crystal  symmetry  case  functional  MLIP adsorption energy of CO at the MLIP-relaxed geometry, without DFT relaxation [eV]
NiPdSi2(110) surface  Pmc2_1  -  learned potential, on a structure that it relaxed and DFT didn't  -0.62
LaNiRuGe2  P4/nmm  (001) surface  learned potential, on a structure that it relaxed and DFT didn't  -0.91
Al2Nb3(310) surface  P4/mbm  -  learned potential, on a structure that it relaxed and DFT didn't  -2.91
GeInNi2(012) surface  P2_1/m  -  learned potential, on a structure that it relaxed and DFT didn't  -1.17
In3Ir2(0001) surface  P-3m1  -  learned potential, on a structure that it relaxed and DFT didn't  -2.02
CrO6SbSn(110) surface  P4_2nm  slab: large  learned potential, on a structure that it relaxed and DFT didn't  -1.17
Ag3Ca3GeP2(10-11) surface  P-62m  -  learned potential, on a structure that it relaxed and DFT didn't  -0.40
AlBaPt2(100) surface  Pmmn  -  learned potential, on a structure that it relaxed and DFT didn't  -1.41
C4MoTa4(001) surface  I4/m  -  learned potential, on a structure that it relaxed and DFT didn't  -1.79
AuDyGe(10-12) surface  P6_3mc  -  learned potential, on a structure that it relaxed and DFT didn't  -0.86
AlN4Zr6(001) surface  Cmcm  -  learned potential, on a structure that it relaxed and DFT didn't  -2.84
Ti5C3As2  R-3m  (0001) surface  learned potential, on a structure that it relaxed and DFT didn't  -1.31